First-principles data

According to the study of a defect (r²SCAN+rVV10, against HSE06's band edges, with one trapped carrier's self-interaction removed), a nitrogen dopant on a selenium site in MgInAl2AsSe4 (#1) has a formation energy of the defect with the Fermi level at mid-gap, under growth conditions that favour it of 1.91 eV.